Simulation summary

1. Y3Ni6Al2 (space group Im-3m), Zr substituting for Y, 1 in 12: GAM N(E) within ~0.4 eV of E_F 0.667 states/eV per atom
2. Sn2Zn3Au2 (space group P63/mmc, no. 194), Ga at the Sn position, 1 in every 12 substituted: r2SCAN N(E) within ~0.4 eV of E_F 0.301 states/eV per atom
3. B2 VRu (space group Pm-3m), Sb substituting for Ru, 1 in 16: optB88-vdW N(E) within ~0.4 eV of E_F 1.436 states/eV per atom
4. Pt7CaSr2Si2 (space group C2/m, no. 12), K at the Sr position, 1 in every 6 substituted: r2SCAN+SOC N(E) within ~0.4 eV of E_F 0.331 states/eV per atom
5. Pd2CoFeP2 (space group P-4m2, no. 115), Li at the Pd position, 1 in every 8 substituted: AM05 N(E) within ~0.4 eV of E_F 0.566 states/eV per atom
6. PdBi2 (space group Pa-3, no. 205), neutral Bi monovacancy, 24 atoms/cell: PBEsol N(E) within ~0.4 eV of E_F 0.512 states/eV per atom
7. Hf4S3Se4Te (space group P3m1, no. 156), Zr at the Hf position (site 2 of 4), 1 in every 12 substituted: r2SCAN+SOC N(E) within ~0.4 eV of E_F 0.191 states/eV per atom
8. Al8NiZr2 (space group P4/mmm, no. 123): AM05 N(E) within ~0.4 eV of E_F 0.396 states/eV per atom
9. AlYSi2 (space group P-3m1, no. 164), neutral Y monovacancy, 32 atoms/cell: HSE06 (remark: doubtful) N(E) within ~0.4 eV of E_F 0.186 states/eV per atom
10. MoTiV2S8 (space group Pmm2, no. 25), P at the S position (next to 2 Mo and 1 V), 6.25% P doping: LDA N(E) within ~0.4 eV of E_F 0.621 states/eV per atom, spin polarisation in the vicinity of the Fermi level 5.79 %, M_tot per cell 1.519 μ_B, max. atomic spin moment m_s 0.517 μ_B
11. CdI2-type zirconium ditelluride, Fe at the Zr position, 1 in every 9 substituted: r2SCAN N(E) within ~0.4 eV of E_F 0.311 states/eV per atom, spin polarisation in the vicinity of the Fermi level 2.60 %, M_tot per cell 4.393 μ_B, max. atomic spin moment m_s 3.602 μ_B
12. Ta4Zr3C7 (space group P-1, no. 2), neutral C monovacancy (site 2 of 4), 42 atoms/cell: HSE06 N(E) within ~0.4 eV of E_F 0.202 states/eV per atom
13. YB4 (yttrium tetraboride) (space group P4/mbm, no. 127), Al at the B position (site 1 of 3), 1 in every 32 substituted: PBEsol N(E) within ~0.4 eV of E_F 0.127 states/eV per atom
14. Y3GeTe2 (space group P-3m1, no. 164), neutral H interstitial defect, 24 atoms/cell: vdW-DF3-opt2 N(E) within ~0.4 eV of E_F 0.316 states/eV per atom
15. CdI2-type hafnium ditelluride: r2SCAN+D3(BJ) N(E) within ~0.4 eV of E_F 0.192 states/eV per atom
16. InPd2AgNi (space group Cm, no. 8): PBEsol N(E) within ~0.4 eV of E_F 0.962 states/eV per atom, spin polarisation in the vicinity of the Fermi level -44.41 %, max. atomic spin moment m_s 0.744 μ_B
17. GaNbTa (space group Fmm2, no. 42): r2SCAN N(E) within ~0.4 eV of E_F 0.793 states/eV per atom, formation energy referenced to the I4/mmm phases of Nb2Ga and Ta2Ga -0.252 meV per atom
18. Al4La2SrBaO12 (space group I4/mmm, no. 139): TM N(E) within ~0.4 eV of E_F 0.602 states/eV per atom
19. CoInSb (space group F-43m, no. 216), Ir at the Co position, 1 in every 8 substituted: HSE06 N(E) within ~0.4 eV of E_F 0.438 states/eV per atom
20. Mo4C3Si (space group Pmm2, no. 25), neutral N interstitial defect, 32 atoms/cell: PBEsol N(E) within ~0.4 eV of E_F 0.330 states/eV per atom
21. Ag4ScY (space group P4/mmm, no. 123), Zr at the Y position, 1 in every 4 substituted: optPBE-vdW N(E) within ~0.4 eV of E_F 0.466 states/eV per atom
22. Ga4Cu3IrSr2 (space group P-4m2, no. 115), neutral interstitial Ir, 30 atoms/cell: LDA N(E) within ~0.4 eV of E_F 0.458 states/eV per atom
23. YIn3Te4 (space group R-3m): r2SCAN N(E) within ~0.4 eV of E_F 0.273 states/eV per atom
24. Ti3La4LiO12 (space group P-1, no. 2), neutral La-on-Ti antisite (site 2 of 3), 40 atoms/cell: r2SCAN N(E) within ~0.4 eV of E_F 0.141 states/eV per atom, spin polarisation in the vicinity of the Fermi level 13.03 %, max. atomic spin moment m_s 0.066 μ_B
25. β-dichromium nitride (space group P-31m, no. 162): optB88-vdW N(E) within ~0.4 eV of E_F 1.038 states/eV per atom
26. PtCoWTi (space group Pmmm, no. 47), neutral Co monovacancy, 32 atoms/cell: PBEsol N(E) within ~0.4 eV of E_F 0.914 states/eV per atom
27. Zn4Mg (space group C2/m, no. 12), neutral Mg monovacancy, 30 atoms/cell: N12 N(E) within ~0.4 eV of E_F 0.324 states/eV per atom
28. 1T-platinum ditelluride, Sn at the Te position, 1 in every 18 substituted: r2SCAN+D3(BJ)-ATM N(E) within ~0.4 eV of E_F 0.316 states/eV per atom
29. B20 AlPd, Hf at the Pd position, 1 in every 16 substituted: TM N(E) within ~0.4 eV of E_F 0.261 states/eV per atom
30. Al2InNiRh2Hf3 (space group Cm, no. 8), neutral Hf monovacancy (site 2 of 2), 27 atoms/cell: HSE06 N(E) within ~0.4 eV of E_F 0.463 states/eV per atom
31. AuCaBa2 (space group R3m, no. 160), neutral O interstitial defect, 28 atoms/cell: HISS N(E) within ~0.4 eV of E_F 0.871 states/eV per atom
32. Al4PtCoRu2 (space group Cmmm, no. 65): LDA N(E) within ~0.4 eV of E_F 0.463 states/eV per atom, max. atomic spin moment m_s 0.001 μ_B